First-principles data

tetragonal Ca2La2Sb2N [I4/mmm] was studied in r²SCAN+rVV10, where its optical reflectivity R at 450 nm equals 36 %, its optical reflectivity R at 550 nm equals 35 %, its optical reflectivity R at 633 nm equals 31 % and its optical reflectivity R at 650 nm equals 30 %.

orthorhombic Sc3Mg2Pd3 [Immm] was studied in r²SCAN, where its optical reflectivity R at 450 nm equals 32 %, its optical reflectivity R at 550 nm equals 53 %, its optical reflectivity R at 633 nm equals 65 % and its optical reflectivity R at 650 nm equals 67 %.

Within r²SCAN, rhombohedral NiPd2Pt2 [R-3m] is found to have an optical reflectivity R at 450 nm of 66 %, an optical reflectivity R at 550 nm of 69 %, an optical reflectivity R at 633 nm of 72 % and an optical reflectivity R at 650 nm of 73 %.

Within r²SCAN, hexagonal Y3PtGa3Si2 [P-62m] is found to have an optical reflectivity R at 450 nm of 56 %, an optical reflectivity R at 550 nm of 51 %, an optical reflectivity R at 633 nm of 52 % and an optical reflectivity R at 650 nm of 52 %.

Within r²SCAN, tetragonal Y5NS4 [I4/mmm] is found to have an optical reflectivity R at 450 nm of 11 %, an optical reflectivity R at 550 nm of 64 %, an optical reflectivity R at 633 nm of 74 % and an optical reflectivity R at 650 nm of 75 %.

Mg6PdGa [I4/mmm] was studied in r²SCAN, where its optical reflectivity R at 450 nm equals 82 %, its optical reflectivity R at 550 nm equals 82 %, its optical reflectivity R at 633 nm equals 82 % and its optical reflectivity R at 650 nm equals 82 %.

Y6Sn2TeSe3 [C2/m] was studied in r²SCAN+rVV10, where its optical reflectivity R at 450 nm equals 35 %, its optical reflectivity R at 550 nm equals 36 %, its optical reflectivity R at 633 nm equals 36 % and its optical reflectivity R at 650 nm equals 36 %.

orthorhombic Sr2CuSbP [Cmc21] was studied in r²SCAN+rVV10, where its optical reflectivity R at 450 nm equals 28 %, its optical reflectivity R at 550 nm equals 33 %, its optical reflectivity R at 633 nm equals 27 % and its optical reflectivity R at 650 nm equals 26 %.

Within r²SCAN, tetragonal Ca6Al2N [I4/mmm] is found to have an optical reflectivity R at 450 nm of 42 %, an optical reflectivity R at 550 nm of 48 %, an optical reflectivity R at 633 nm of 50 % and an optical reflectivity R at 650 nm of 49 %.

hexagonal Ta6NiAl2 [P-62m] was studied in r²SCAN, where its optical reflectivity R at 450 nm equals 52 %, its optical reflectivity R at 550 nm equals 55 %, its optical reflectivity R at 633 nm equals 55 % and its optical reflectivity R at 650 nm equals 55 %.

tetragonal Hf4NbC4 [I4/m] was studied in r²SCAN, where its optical reflectivity R at 450 nm equals 39 %, its optical reflectivity R at 550 nm equals 45 %, its optical reflectivity R at 633 nm equals 48 % and its optical reflectivity R at 650 nm equals 47 %.

Within r²SCAN, orthorhombic Mg2RuZn [Imm2] is found to have an optical reflectivity R at 450 nm of 43 %, an optical reflectivity R at 550 nm of 42 %, an optical reflectivity R at 633 nm of 47 % and an optical reflectivity R at 650 nm of 48 %.

rhombohedral ordered NiGa0.75Al0.25 [R3] was studied in r²SCAN, where its optical reflectivity R at 450 nm equals 49 %, its optical reflectivity R at 550 nm equals 55 %, its optical reflectivity R at 633 nm equals 52 % and its optical reflectivity R at 650 nm equals 50 %.

Li2NiAl8 [P4/mmm] was studied in r²SCAN, where its optical reflectivity R at 450 nm equals 70 %, its optical reflectivity R at 550 nm equals 70 %, its optical reflectivity R at 633 nm equals 73 % and its optical reflectivity R at 650 nm equals 73 %.

Within r²SCAN, tetragonal Mo2IrB2 [P4/mbm] is found to have an optical reflectivity R at 450 nm of 57 %, an optical reflectivity R at 550 nm of 54 %, an optical reflectivity R at 633 nm of 54 % and an optical reflectivity R at 650 nm of 55 %.

orthorhombic ScPd4Cu [Cmmm] was studied in r²SCAN, where its optical reflectivity R at 450 nm equals 58 %, its optical reflectivity R at 550 nm equals 55 %, its optical reflectivity R at 633 nm equals 54 % and its optical reflectivity R at 650 nm equals 54 %.

monoclinic Ti4CuSi4 [C2/m] was studied in r²SCAN, where its optical reflectivity R at 450 nm equals 43 %, its optical reflectivity R at 550 nm equals 48 %, its optical reflectivity R at 633 nm equals 52 % and its optical reflectivity R at 650 nm equals 52 %.

Within r²SCAN, hexagonal LaCo3Ge2 [P63/mmc] is found to have an optical reflectivity R at 450 nm of 47 %, an optical reflectivity R at 550 nm of 48 %, an optical reflectivity R at 633 nm of 52 % and an optical reflectivity R at 650 nm of 53 %.

Within r²SCAN, orthorhombic Ca2RhPtP2 [Pmc21] is found to have an optical reflectivity R at 450 nm of 44 %, an optical reflectivity R at 550 nm of 46 %, an optical reflectivity R at 633 nm of 44 % and an optical reflectivity R at 650 nm of 45 %.

rhombohedral Pd6Ag2BAs [R-3] was studied in r²SCAN, where its optical reflectivity R at 450 nm equals 53 %, its optical reflectivity R at 550 nm equals 54 %, its optical reflectivity R at 633 nm equals 54 % and its optical reflectivity R at 650 nm equals 55 %.

Within r²SCAN, tetragonal MgHf2Mo [P4/mmm] is found to have an optical reflectivity R at 450 nm of 47 %, an optical reflectivity R at 550 nm of 48 %, an optical reflectivity R at 633 nm of 53 % and an optical reflectivity R at 650 nm of 54 %.

Within r²SCAN, CaIr4Zn8 [I4/mmm] is found to have an optical reflectivity R at 450 nm of 36 %, an optical reflectivity R at 550 nm of 43 %, an optical reflectivity R at 633 nm of 53 % and an optical reflectivity R at 650 nm of 55 %.

tetragonal Nb2RhAu [P4/mmm] was studied in r²SCAN, where its optical reflectivity R at 450 nm equals 54 %, its optical reflectivity R at 550 nm equals 64 %, its optical reflectivity R at 633 nm equals 64 % and its optical reflectivity R at 650 nm equals 64 %.

Within r²SCAN, Y2Ru2Si [C2/c] is found to have an optical reflectivity R at 450 nm of 53 %, an optical reflectivity R at 550 nm of 53 %, an optical reflectivity R at 633 nm of 52 % and an optical reflectivity R at 650 nm of 53 %.

Within r²SCAN, Zr4CuZn [P4/mmm] is found to have an optical reflectivity R at 450 nm of 60 %, an optical reflectivity R at 550 nm of 56 %, an optical reflectivity R at 633 nm of 57 % and an optical reflectivity R at 650 nm of 57 %.

Within r²SCAN, Ca2Au3InAl4 [P-4m2] is found to have an optical reflectivity R at 450 nm of 52 %, an optical reflectivity R at 550 nm of 56 %, an optical reflectivity R at 633 nm of 62 % and an optical reflectivity R at 650 nm of 63 %.

Within r²SCAN, orthorhombic La2Ag2Si3 [Cmcm] is found to have an optical reflectivity R at 450 nm of 51 %, an optical reflectivity R at 550 nm of 50 %, an optical reflectivity R at 633 nm of 51 % and an optical reflectivity R at 650 nm of 51 %.

Within r²SCAN, cubic La4Si3 [I-43d] is found to have an optical reflectivity R at 450 nm of 45 %, an optical reflectivity R at 550 nm of 46 %, an optical reflectivity R at 633 nm of 44 % and an optical reflectivity R at 650 nm of 44 %.

Within r²SCAN, monoclinic LiLaMg11 [C2/m] is found to have an optical reflectivity R at 450 nm of 73 %, an optical reflectivity R at 550 nm of 72 %, an optical reflectivity R at 633 nm of 78 % and an optical reflectivity R at 650 nm of 78 %.

tetragonal Mg3Cu4 [I4/mmm] was studied in r²SCAN, where its optical reflectivity R at 450 nm equals 73 %, its optical reflectivity R at 550 nm equals 69 %, its optical reflectivity R at 633 nm equals 66 % and its optical reflectivity R at 650 nm equals 65 %.

tetragonal ordered CuTe0.5S0.5 [P-4m2] was studied in r²SCAN, where its optical reflectivity R at 450 nm equals 14 %, its optical reflectivity R at 550 nm equals 72 %, its optical reflectivity R at 633 nm equals 82 % and its optical reflectivity R at 650 nm equals 82 %.

Within r²SCAN, tetragonal Ti3GaC [P4/mbm] is found to have an optical reflectivity R at 450 nm of 54 %, an optical reflectivity R at 550 nm of 51 %, an optical reflectivity R at 633 nm of 49 % and an optical reflectivity R at 650 nm of 49 %.